Computed values

When BaEr₂NiO₅ (Immm, orthorhombic) is calculated with HSE06 (remark: 4f levels left out), the theoretical smallest valence-to-conduction band separation at the same k-point is 4.12 eV.
When Mg₇(HPO₄)₄(PO₄)₂ (P1̄, triclinic) is calculated with r²SCAN, the theoretical smallest valence-to-conduction band separation at the same k-point is 6.16 eV.
When Tutton salt K₂Ni(SO₄)₂·6H₂O is calculated with r2SCAN+U, the theoretical smallest valence-to-conduction band separation at the same k-point is 5.24 eV.
We ran r²SCAN on Li2Ga2GeS6 (Fdd2) and found that its theoretical smallest valence-to-conduction band separation at the same k-point is 3.14 eV. Measurements on it find a band gap of 3.36 eV (orthorhombic, approximate value).
When ZnTeI (C2/m, monoclinic) is calculated with HSE06, the theoretical smallest valence-to-conduction band separation at the same k-point is 2.04 eV, the theoretical electronic band gap E_g with SOC included is 1.83 eV and the theoretical spin-orbit-corrected direct band-gap energy is 1.95 eV.
When veszelyite (Cu₂Zn(PO₄)(OH)₃·2H₂O) is calculated with r2SCAN+U, the theoretical smallest valence-to-conduction band separation at the same k-point is 2.50 eV.
We ran HSE06 on C₁₄H₁₀HgN₆S₂ (C2/c, monoclinic) and found that its theoretical smallest valence-to-conduction band separation at the same k-point is 3.22 eV, its theoretical electronic band gap E_g with SOC included is 3.17 eV and its theoretical spin-orbit-corrected direct band-gap energy is 3.21 eV.
We ran HSE06 on YInSe3 (R3m) and found that its theoretical smallest valence-to-conduction band separation at the same k-point is 1.47 eV, its theoretical electronic band gap E_g with SOC included is 1.32 eV and its theoretical spin-orbit-corrected direct band-gap energy is 1.32 eV.
We ran HSE06 on Sm₂SiO₄Te (P2₁/c, monoclinic) (remark: 4f levels left out) and found that its theoretical smallest valence-to-conduction band separation at the same k-point is 2.51 eV, its theoretical electronic band gap E_g with SOC included is 2.37 eV and its theoretical spin-orbit-corrected direct band-gap energy is 2.37 eV.
We ran HSE06 on ZnBeS₂ (Pmc2₁, orthorhombic) and found that its theoretical smallest valence-to-conduction band separation at the same k-point is 4.52 eV and its theoretical electronic band gap E_g with SOC included is 4.40 eV.
When CaCl₂ (P4₂/mnm, tetragonal) is calculated with HSE06, the theoretical smallest valence-to-conduction band separation at the same k-point is 6.92 eV and the theoretical electronic band gap E_g with SOC included is 6.92 eV. Measurements on CaCl2 (Pnnm) find a band gap of 10.5 eV (single crystal, XPS and quantum yield).
We ran HSE06 on Cs₂MnS₂ (Ibam, orthorhombic) and found that its theoretical smallest valence-to-conduction band separation at the same k-point is 3.75 eV.